crystal & symmetry & functional & calculated largest gap near EF [eV] & calculated highest occupied to lowest unoccupied eigenvalue gap [eV] \\
\hline
Pd2P2O7 & C2/c & vdW-DF-cx & 0.691 & 0.691 \\